Simulation summary

Task: estimate the DFT (PBEsol) result for Pb2SnTiO6 in P4/mmm.
Answer: minimum optical phonon frequency ω_min at the Γ point (imaginary modes negative) -170.0 cm-1